BaMnS2 [P4/nmm, #129] by r2SCAN+rVV10 -> energy above hull 37 meV/atom, cohesive energy 4.75 eV/atom, density 4.35 g/cm³ [expt.: BaMnS2 (SrZnO2 type, Pnma): density 4.19 g/cm³ (X-ray diffraction)]
KAlW2O8 [P-3m1] by r2SCAN -> electron density of states mass 16 m_e, effective density of conduction states at 300 K 1.6e+21 per cm³, distance to the next conduction band 0.00 eV, hole mass 2.9 m_e, hole density of states mass 8.9 m_e, effective density of valence states at 300 K 6.6e+20 per cm³
Y2Pd3AlGe4 [P-4m2] by r2SCAN -> states at the Fermi level per eV per atom of its element (Y 4d) 0.28, states at the Fermi level per eV per atom of its element (Pd 4d) 0.14, states at the Fermi level per eV per atom of its element (Al 3p) 0.086, states at the Fermi level per eV per atom of its element (Ge 4s) 0.031, states at the Fermi level per eV per atom of its element (Ge 4p) 0.19
Tl2GeAs2S6 [P-3] by r2SCAN+rVV10 shifted to the HSE06 gap -> theoretical onset above band gap 0.16 eV, onset of direct absorption at 10 per μm 2.05 eV, direct absorption at 589 nm 12 per μm, efficiency of an ideal solar cell 0.5 μm thick by direct absorption 27.1 %
NiGa2S4 [P-3m1] by r2SCAN+rVV10 -> nearest neighbours (Ga–S) 2.20 Å, nearest neighbours (Ni–S) 2.40 Å
Sb3O6TeCl [Cm, #8] by r2SCAN+rVV10 -> hole density of states mass 1.5 m_e, effective density of valence states at 300 K 4.7e+19 per cm³, distance to the next valence band 0.44 eV
Pd2Zn6Al [C2/m, #12] by r2SCAN -> elastic constant (C46) 17.9 GPa
CsYbInTe3 [Cmcm, #63] by r2SCAN+rVV10 -> mean Bader charge (Cs) 0.78 e, mean Bader charge (Yb) 1.50 e, mean Bader charge (In) 0.70 e, mean Bader charge (Te) -0.99 e